formula  symmetry  theory  remark  hole mass (harmonic mean over directions) [m_e]
CuInSeS  P-4  r2SCAN meta-GGA  doubtful: the gap is so narrow that the bands may be inverted  0.134